DFT results

α-cristobalite SiO2(101) with 4.9 single silanols per nm², band of the twist of CH2 bonded to two C (the higher in wavenumber of 2 such; one mode per cell) at the reacting site after the step O-H* + SiMe3(NC4H8) → O-SiMe2(NC4H8)* + CH4, 1.6 nm² cell / PBEsol (remark: not checked against measurements; the product may have lower forms; rough, from few k-points) / infrared intensity per cell, sum of the two in-plane polarizations: 9.3 km/mol